Calculated properties

* bare Pd(111), surface Pd atom (bonded to 9 Pd, and to W of the adsorbate; 0.1 Å below the adsorbate-free surface's top heavy atom; one of 2 alike) beside the adsorbed product of the step WCl5 → WCl4* + Cl*, coverage 0.95 per nm²: RPBE ΔSCF on r²SCAN+rVV10 geometries (remark: its lab check passed, but had no case like this; the product may have lower forms) Pd 3d5/2 core-level binding energy relative to E$_{F}$ (calibrated against one experimental peak) 335.87 eV, XPS chemical shift of Pd 3d5/2 from the substrate component 0.79 eV